When Te2O5 [P21] is calculated with DD-RSH-CAM with spin-orbit coupling, the offset of the lowest direct gap above the band gap calculated with DD-RSH-CAM is 0.22 eV. When BaH2SI2 [Pnma] is calculated with DD-RSH-CAM with spin-orbit coupling, the offset of the lowest direct gap above the band gap calculated with DD-RSH-CAM is 0.00 eV. We ran DD-RSH-CAM with spin-orbit coupling on BaAg2GeS4 [I-42m] and found that its offset of the lowest direct gap above the band gap calculated with DD-RSH-CAM is 0.45 eV. We ran DD-RSH-CAM on KMgHF2 [P4/mmm] and found that its offset of the lowest direct gap above the band gap calculated with DD-RSH-CAM is 0.22 eV.